Calculated properties

compound, space group, case, theory, remark, result
BiO₄Sc, Cmmm, "cadmium on the scandium site (Cd_Sc), 1 in 4", PET-OMat-S+D3(BJ) (machine-learned potential), -, energy of substitution 8.2 eV
Al₂CNb₃, P4₁32, "chromium on the niobium site (Cr_Nb), 8.33% Cr", WC, "doubtful: the moment doesn't fit the electron count, so bands are partly filled on this k-mesh", total spin moment per cell 1.239 μ_B; largest atomic spin magnetic moment 1.703 μ_B
Cd₂MgO₄Zn, P2/m, "neutral cadmium antisite on the zinc site (Cd_Zn), 32-atom cell, from the pure elements", N12, doubtful: it includes the strain energy of another functional's geometry, ΔEf 0.9 eV
Al₄Ga₄Mg₅, P-1, "neutral gallium vacancy (V_Ga), 26-atom cell, from the pure elements", HSE06, doubtful: it includes the strain energy of another functional's geometry, ΔEf 0.9 eV
AsBiSr, Cmcm, "(001) surface, 8.7 Å film", HSE06, -, calculated energy gap 0.0 eV
Sc2Co2Si, C2/c, "(100) surface, 12.7 Å film", r²SCAN, -, density of electronic states g(E) within roughly 0.2 eV on either side of the Fermi level 0.878 states/eV per atom
Au₂GaLaSi, P4/nmm, "(100) surface, 6.5 Å film", HISS, doubtful: it includes the strain energy of another functional's geometry, surface formation energy 1.3 J/m2
S₅TeZr₃, P31m, "nanosheet, 2 layers", HSE06+D3, -, calculated energy gap 1.5 eV
Lu₄O₄Te₃, C2/m, -, mBJ, doubtful, average electron effective mass 0.06 m0
CaO₈V₃, C2/m, "(110) surface, 14.0 Å film", r²SCAN+rVV10, -, conduction band minimum below the vacuum level 4.8 eV
Ag₂CdS₄Sn, Pmn2₁, -, HSE06, -, calculated largest gap near EF 1.458 eV; calculated HOMO-LUMO energy gap ΔEHL 1.458 eV
A15 InNb₃, -, "gold on the indium site (Au_In), 25% Au", LDA (VWN), -, density of electronic states g(E) within roughly 0.4 eV on either side of the Fermi level 1.267 states/eV per atom
SSb₂Te₂, Pm, -, MS-B86bl, doubtful: it includes the strain energy of another functional's geometry, ΔHf -0.1 eV per atom
MgRh2Ni, I-4m2, "(100) surface, 7.5 Å film", HSE06, -, WF 4.4 eV
Cr₃FeMo₂, R-3m, -, HSE06, -, density of electronic states g(E) within roughly 0.4 eV on either side of the Fermi level 0.753 states/eV per atom
Ba₂Se₃, P-1, "(010) surface, 19.6 Å film", PBEsol, -, valence band maximum below the vacuum level 3.5 eV
Au4ZnGe, Fddd, -, rev-vdW-DF2, -, density of electronic states g(E) within roughly 0.4 eV on either side of the Fermi level 0.368 states/eV per atom
CoIr₄, I4/m, -, SCAN+rVV10, -, magnetic moment 0.4 μB per atom
Hf₂MoSi₂Ti, P2₁/m, "(010) surface, 10.5 Å film", PET-MAD-S 1.6 (machine-learned potential), -, surface formation energy 2.6 J/m2
O₅SiSr₃, P4/ncc, "silver on the strontium site (Ag_Sr) (6-fold site), 1 in 12", r²SCAN+D4, -, total spin moment per cell 1 μ_B; largest atomic spin magnetic moment 0.360 μ_B
Co2AgAl3, P4/mmm, -, r²SCAN, -, density of electronic states g(E) within roughly 0.4 eV on either side of the Fermi level 0.444 states/eV per atom
Pt₁₀TiZr, C2/m, -, r²SCAN, -, ΔHf -0.7 eV per atom
Ga2O3, Ia-3, "neutral Ga vacancy (site 2 of 2), 40-atom cell", PBEsol, -, total spin moment per cell 3 μ_B; largest atomic spin magnetic moment 0.246 μ_B
NbMoSi, Pnma, -, PBEsol, -, Debye temperature from elastic constants 482.5 K